Computed values

Within LDA on r2SCAN+rVV10 geometries, a free-standing Hf0.5Zr0.5O2 slab (parent phase: monoclinic P21/c, orientation: (111), cation layers: 8) (alternating Hf and Zr planes, in-plane lattice parameters relaxed, as-cut areas used, clean surfaces) (remark: not checked against measurements) is found to have a surface energy γ (mean of both faces) of 1.50 J/m^2, an energy with respect to the bulk monoclinic (P21/c) phase of 286.0 meV per cation and an absolute value of the vacuum-level discontinuity across the film of 0.03 eV.

a free-standing (100) film of 6 cation layers cut from antipolar orthorhombic (Pbca) HfO2 (indexed on a 10.0 × 5.2 × 5.0 Å cell, with 4 H2O taken up on each face per 26 Å² cell) was studied in PBEsol on r2SCAN+rVV10 geometries (remark: the same calculation in r2SCAN+rVV10 missed its lab check), where its surface energy γ (mean of both faces, relative to the crystal and free H2O at 0 K) equals -1.06 J/m^2 and its reaction energy per H2O taken up by the bare film (negative if exothermic) equals -1.236 eV.

Within LDA on r2SCAN+rVV10 geometries, a free-standing ZrO2 slab (parent phase: monoclinic P21/c, orientation: (-101), cation layers: 8) (substitutional NH on O sites, 1 per side per 35 Å² cell) (remark: not checked against measurements) is found to have a surface energy γ (mean of both faces, relative to the crystal and free NH3 and H2O at 0 K) of 2.03 J/m^2, an energy above the monoclinic bulk (space group P21/c), with NH3 and H2O referenced to the free molecules at 0 K of 559.2 meV per cation and an energy per O-to-NH exchange on the clean film by reaction with NH3 and loss of H2O (products minus reactants) of 1.124 eV.